MACE-MPA-0 (machine-learned potential) predicts that Heusler Co2FeGe (remark: without LO-TO splitting) has a highest zone-center phonon of 219 cm-1. optPBE-vdW gives Al2IrRu2Ti [#65] (remark: without LO-TO splitting) a highest zone-center phonon of 346 cm-1. r2SCAN meta-GGA gives In2Al5As4Bi3 [R3m] (+1.6% uniaxial strain along [1-100]) (remark: without LO-TO splitting) a highest zone-center phonon of 361 cm-1. GGA-PBEsol gives ordered ZnS0.2Te0.8 [#160] (+1.12% shear deformation between [11-20] and [0001]) (remark: without LO-TO splitting) a highest zone-center phonon of 304 cm-1. r2SCAN meta-GGA gives SnAg2MgTe4 [#82] (uniaxial [100] strain of +2.4%, laterally clamped) (remark: without LO-TO splitting) a highest zone-center phonon of 239 cm-1. DFT-LDA predicts that thallous fluoride [#129] (at 2 GPa) (remark: without LO-TO splitting) has a highest zone-center phonon of 249 cm-1. r2SCAN meta-GGA predicts that Cd2SiS4 [#121] (uniaxial [100] strain of +3%) (remark: without LO-TO splitting) has a highest zone-center phonon of 530 cm-1. r2SCAN meta-GGA predicts that ordered Mg0.25Cd0.25Hg0.25Zn0.25S [#6] (remark: without LO-TO splitting) has a highest zone-center phonon of 352 cm-1. HSE06 hybrid DFT gives Al4NPAs2 [P-42m] (-1% biaxial strain in the (001) plane) (remark: without LO-TO splitting) a highest zone-center phonon of 520 cm-1. GGA-PBEsol gives Ruddlesden–Popper Ti3Sr4O10 ((001)-plane biaxial strain: -1%) (remark: without LO-TO splitting) a highest zone-center phonon of 718 cm-1. GGA-PBEsol predicts that Ga3AlPN3 [Pm] (-0.8% uniaxial strain along [100]) (remark: without LO-TO splitting) has a highest zone-center phonon of 634 cm-1. SevenNet-0+D3(BJ) (machine-learned potential) predicts that TiSiO4 [C2221] (remark: without LO-TO splitting) has a highest zone-center phonon of 1126 cm-1. PET-OMAD-S (machine-learned potential) predicts that Ti2N2S [#139] (remark: without LO-TO splitting) has a highest zone-center phonon of 640 cm-1. r2SCAN meta-GGA predicts that rock-salt tungsten monocarbide (in the unit cell of TiC) (remark: without LO-TO splitting) has a highest zone-center phonon of 420 cm-1. SevenNet-l3i5+D3(BJ) (machine-learned potential) gives Sn4Al2O11 [#2] (remark: without LO-TO splitting) a highest zone-center phonon of 999 cm-1. GGA-PBEsol predicts that CuZrMg [#129] (remark: without LO-TO splitting) has a highest zone-center phonon of 259 cm-1. SOGGA gives SrNb2O6 [C2/m] (remark: without LO-TO splitting) a highest zone-center phonon of 849 cm-1. GGA-PBEsol predicts that ZnLa2Ca [#99] (remark: without LO-TO splitting) has a highest zone-center phonon of 154 cm-1. GGA-PBEsol predicts that CrB-type scandium monosilicide [#63] (remark: without LO-TO splitting) has a highest zone-center phonon of 399 cm-1. r2SCAN meta-GGA predicts that Zn2Rb2OSe2 [#12] (uniaxial [100] strain of -1%) (remark: without LO-TO splitting) has a highest zone-center phonon of 665 cm-1. HSE06 hybrid DFT gives GaCuRhTi [#216] (remark: without LO-TO splitting) a highest zone-center phonon of 246 cm-1. r2SCAN meta-GGA predicts that Ca4GeSe5 [#79] (remark: without LO-TO splitting) has a highest zone-center phonon of 208 cm-1. vdW-DF-cx gives Au2MgSiSe4 [#121] (remark: without LO-TO splitting) a highest zone-center phonon of 384 cm-1. PET-MAD-S 1.6+D3(BJ) (machine-learned potential) gives In4GeSb2Se [I-42m] (on the lattice of In4GeSb2Te) (remark: without LO-TO splitting) a highest zone-center phonon of 213 cm-1.